{"compound": "Bi3Se5O14F", "space_group": "P2_1, no. 4", "method": "DFT (r2SCAN)", "remark": "signs depend on the cell's orientation", "piezoelectric constant e34 [C m⁻²]": -0.11, "piezoelectric constant e36 [C m⁻²]": 0.05}
{"compound": "CsCl-type AuCs", "space_group": "Pm-3m, no. 221", "method": "DFT (r2SCAN)", "1D u_rms(Cs) at 298 K [Å]": 0.177, "1D u_rms(Au) at 298 K [Å]": 0.203}
{"compound": "Sr6ScCr(BO3)6", "space_group": "R-3", "method": "r2SCAN+U", "average on-site IFC (Sr) [N/m]": 120, "average on-site IFC (Sc) [N/m]": 238, "average on-site IFC (Cr) [N/m]": 391, "average on-site IFC (B) [N/m]": 614, "average on-site IFC (O) [N/m]": 306}
{"compound": "GaMnNd3S7", "space_group": "P6_3, no. 173", "method": "r2SCAN and HSE06", "ε_∞": 6.46, "vibrational part of the static dielectric constant": 10.2, "refractive index": 2.54, "birefringence": 0.032, "electronic zero-frequency reflectivity R(0)": 0.190, "electronic dipole polarizability [Å³ per formula unit]": 41.2}
{"compound": "C2H8CaO6P2", "space_group": "C2/c, no. 15", "method": "r2SCAN+rVV10", "remark": "without LO-TO splitting", "highest Γ-point phonon frequency [cm-1]": 3144}
{"compound": "V2OF5", "space_group": "P1, no. 1", "system": "at 600 K", "method": "r2SCAN+U", "frequency below which phonons contribute 50% of κ_L [cm-1]": 86, "frequency below which phonons contribute 90% of κ_L [cm-1]": 288}
{"compound": "TlBSe3", "space_group": "Cc, no. 9", "method": "r2SCAN+SOC", "remark": "The undoped crystal's own electrons and holes change the coefficient by 10 μV/K or more up to 10¹⁸ per cm³ at 900 K, and the second set's often at heavier doping and lower temperature too. Those values hang on the gap, and on giving electrons and holes the same relaxation time. r2SCAN usually makes a gap too narrow. HSE06 gives these bands a gap of 1.56 eV", "electrical conductivity per relaxation time σ/τ of the undoped material in its most conductive direction at 600 K [×10¹⁸ per Ω m s]": 0.00023, "electrical conductivity per relaxation time σ/τ of the undoped material in its most conductive direction at 900 K [×10¹⁸ per Ω m s]": 0.013, "second-largest principal value of intrinsic σ/τ at 600 K [×10¹⁸ per Ω m s]": 0.00018, "second-largest principal value of intrinsic σ/τ at 900 K [×10¹⁸ per Ω m s]": 0.010, "intrinsic conductivity per relaxation time σ/τ at 600 K along the least conductive axis [×10¹⁸ per Ω m s]": 0.00014, "intrinsic conductivity per relaxation time σ/τ at 900 K along the least conductive axis [×10¹⁸ per Ω m s]": 0.0079}
{"compound": "orthorhombic-I HfO2", "space_group": "Pbca", "system": "holes", "method": "r2SCAN+SOC", "maximum S²σ/τ at 300 K [×10¹⁰ W/(m K² s)]": 15, "maximum S²σ/τ at 600 K [×10¹⁰ W/(m K² s)]": 35, "maximum S²σ/τ at 900 K [×10¹⁰ W/(m K² s)]": 44}
{"compound": "FeHfGe", "space_group": "P-62m, no. 189", "method": "DFT (r2SCAN)", "Hf c-axis RMS displacement at 298 K [Å]": 0.063, "root-mean-square displacement of hafnium perpendicular to the c axis at 298 K [Å]": 0.065, "Fe c-axis RMS displacement at 298 K [Å]": 0.083, "root-mean-square displacement of iron perpendicular to the c axis at 298 K [Å]": 0.067, "Ge c-axis RMS displacement at 298 K [Å]": 0.064, "root-mean-square displacement of germanium perpendicular to the c axis at 298 K [Å]": 0.068}
{"compound": "double perovskite MoNiBa2O6", "method": "r2SCAN+U", "1D u_rms(Ba) at 0 K [Å]": 0.035, "1D u_rms(Ni) at 0 K [Å]": 0.040, "1D u_rms(Mo) at 0 K [Å]": 0.030, "1D u_rms(O) at 0 K [Å]": 0.057}
{"compound": "Sr2B2O5", "space_group": "P2_1/c, no. 14", "system": "n-type conduction", "method": "r2SCAN+SOC", "maximum S²σ/τ at 300 K [×10¹⁰ W/(m K² s)]": 3.0, "maximum S²σ/τ at 600 K [×10¹⁰ W/(m K² s)]": 8.3, "maximum S²σ/τ at 900 K [×10¹⁰ W/(m K² s)]": 15}
{"compound": "ZnGeS3O12", "space_group": "R3c, no. 161", "method": "DFT (r2SCAN)", "11 component of the elastic stiffness tensor in Voigt notation [GPa]": 103, "12 component of the elastic stiffness tensor in Voigt notation [GPa]": 28.5, "13 component of the elastic stiffness tensor in Voigt notation [GPa]": 77.3, "33 component of the elastic stiffness tensor in Voigt notation [GPa]": 187, "44 component of the elastic stiffness tensor in Voigt notation [GPa]": 56.8, "14 component of the elastic stiffness tensor in Voigt notation [GPa]": -14.2}
{"compound": "Sn3Ba4O10", "space_group": "I4/mmm, no. 139", "method": "DFT (r2SCAN)", "Ba c-axis RMS displacement at 298 K [Å]": 0.072, "root-mean-square displacement of barium perpendicular to the c axis at 298 K [Å]": 0.078, "Sn c-axis RMS displacement at 298 K [Å]": 0.055, "root-mean-square displacement of tin perpendicular to the c axis at 298 K [Å]": 0.052, "O c-axis RMS displacement at 298 K [Å]": 0.090, "root-mean-square displacement of oxygen perpendicular to the c axis at 298 K [Å]": 0.092}
{"compound": "YLaO2Te", "space_group": "I4mm, no. 107", "system": "hole carriers", "method": "HSE06+SOC", "thermopower at 600 K for a doping level of 1e+18 cm⁻³ [μV/K]": 722, "thermopower at 600 K for a doping level of 1e+19 cm⁻³ [μV/K]": 524, "thermopower at 600 K for a doping level of 1e+20 cm⁻³ [μV/K]": 326, "thermopower at 600 K for a doping level of 1e+21 cm⁻³ [μV/K]": 137}
{"compound": "Ga3CuP2Se2", "space_group": "P-4m2, no. 115", "system": "n-type conduction", "method": "HSE06+SOC", "thermopower at 900 K for a doping level of 1e+18 cm⁻³ [μV/K]": -540, "thermopower at 900 K for a doping level of 1e+19 cm⁻³ [μV/K]": -350, "thermopower at 900 K for a doping level of 1e+20 cm⁻³ [μV/K]": -193, "thermopower at 900 K for a doping level of 1e+21 cm⁻³ [μV/K]": -109}
{"compound": "K2Ga3", "space_group": "I4/mmm", "method": "DFT (r2SCAN)", "ε_∞": 15.0, "vibrational part of the static dielectric constant": 3.84, "refractive index": 3.87, "birefringence": 0.685, "electronic zero-frequency reflectivity R(0)": 0.348, "electronic dipole polarizability [Å³ per formula unit]": 26.8}